Calculated properties

Formula, Symmetry, Functional, net magnetic moment μ [μB/atom]
ZnTaNbO6, Cm, r2SCAN, 0.00
SnInCu₈Y₂, P4̄m2, r2SCAN, 0.00